First-principles data

r2SCAN+U gives tetragonal Tl2212 [#139] an average Bader charge of Tl of 1.41 e, an average Bader charge of Ba of 1.56 e, an average Bader charge of Ca of 1.58 e, an average Bader charge of Cu of 1.05 e and an average Bader charge of O of -1.20 e. DFT (r2SCAN) predicts that hexagonal ordered Nb2In0.5Al0.5C [#187] has an average Bader charge of Nb of 1.14 e, an average Bader charge of In of -0.51 e, an average Bader charge of Al of -0.31 e and an average Bader charge of C of -1.86 e.